Q: What does r²SCAN+rVV10 give for rock salt-type GaN:Be,Ti (12.5% Be, 12.5% Ti, relative to all cations) (stress-free, one quasi-random Ga36Be6Ti6N48 cell)?
A: The effective CN of N is 4.9 and the average bond distance of N to its bonded neighbors is 2.029 Å.